Task: estimate the result of a mean-field microkinetic model on optB88-vdW//rev-vdW-DF2 (worse than guessing on published processes) for thermal ALD of TiSi2 on Si/Ti-terminated C54-TiSi2(131) (axes a < b < c) from TiF4, then SiH3N(CH3)2 (doses: 10 Pa for 2 s then 100 Pa for 10 s, with 5 s purges) (remark: this model missed its lab check; some by-products' volatility is assumed; saturation is unsure, as dense layers rebuild the surface; no growth of TiSi2, with solid C favoured; that may be false, as this functional puts deposition too far uphill; the outcome rests on a by-product's vapour pressure, which is very unsure).
Answer: net growth per cycle (GPC) of Si at 400 °C 0.0061 atoms/nm² and net growth per cycle (GPC) of Ti at 400 °C 0.00 atoms/nm²